DFT results

a-SiO2 with an OH site density of 4.1 sites/nm², reaction [C5H13O2Si]* + Mo(CO)6 → [C5H13O2Si]Mo(CO)5* + CO at a full inhibitor layer of trimethoxy(propyl)silane (bound by Si(nPr)(OMe)3 + H* → SiC5H13O2* + CH4O; 2.8 per nm²), surface cell area 1.45 nm², p = 10 Pa by transition-state theory on HSE06-D3(BJ)//r2SCAN+rVV10 (remark: not checked against measurements; one patch of a glass that a learned potential made; the slab has a lower form; with estimated vibrations) → log10(r_net / s⁻¹) per site at 150 °C, competing reactions neglected -15.2, log10(r_net / s⁻¹) per site at 250 °C, competing reactions neglected -12.3, log10(r_net / s⁻¹) per site at 350 °C, competing reactions neglected -10.4